| crystal | symmetry | case | functional | remark | effective phonon energy (charge +1, along the +1/0 configuration coordinate) [meV] | relaxation energy (charge 0, from the geometry of charge +1) [eV] | Huang Rhys factor (charge 0, from the geometry of charge +1) | effective phonon energy (charge 0, along the +1/0 configuration coordinate) [meV] | emission width at 0 K (electron capture at charge +1) [eV] |
|---|---|---|---|---|---|---|---|---|---|
| ordered Hf0.5Zr0.5O2 | Pc | (Al_Zr + H_i) complex, spin state with total moment 1 μB for defect charge +1 and 0 μB for defect charge 0 | DFT-HSE06 | the same atoms are lower as another defect; such values missed their lab check | 27 | 1.82 | 47 | 35 | 0.63 |
| baddeleyite (ZrO2) | - | Ti_Zr, spin state with total moment 1 μB for defect charge +1 and 0 μB for defect charge 0 | DFT-HSE06 | the same atoms are lower as another defect; such values missed their lab check | 34 | 1.32 | 31 | 37 | 0.58 |